Computed values

## dehydrated a-SiO₂ (1.4 free OH nm⁻², strained and exposed Si), reaction PH2(tBu) → C4H10P* + H* (by P-H scission, with the H going to the surface's O, opening one of the surface's Si-O bonds; PH2(tBu) = (tert-butyl)phosphine), 1.45 nm² supercell
optB88-vdW//r2SCAN+rVV10 results
remark: r2SCAN+rVV10 missed its lab check on barriers; one patch of a glass that a learned potential made; the slab has a lower form
activation energy from the adsorbed state: 0.90 eV
TS energy relative to separated reactants: -0.45 eV